Simulation summary

Crystal  Symmetry  System  Theory  Remark  Phonon thermal conductivity at room temperature with mean free paths limited to 20 nm by boundary scattering [W m-1 K-1]  Phonon thermal conductivity at room temperature with mean free paths limited to 100 nm by boundary scattering [W m-1 K-1]  Phonon thermal conductivity at room temperature with mean free paths limited to 1000 nm by boundary scattering [W m-1 K-1]
4H-SiC  P63mc  Ru on Si's site, 4H polytype, hexagonal (h) Si site, neutral, 1e20 defects/cm³, averaged over directions  PBEsol (partly with r2SCAN force constants) + T-matrix and Boltzmann transport  the same calculation in r2SCAN missed its lab check; from a small supercell, whose images affect the defect strongly  25.1  53.3  87.0